Calculated properties

With PBEsol, we obtain for a neutral Ar interstitial in BaHf4S8 (R-3m) (26-atom cell, from the pure elements) a formation energy E_f of 0.5 eV.

Calculations on a neutral Pd vacancy defect in cubic PdBiS (#198) (24-atom supercell, elemental reference states) with r2SCAN yield a formation energy E_f of 1.1 eV.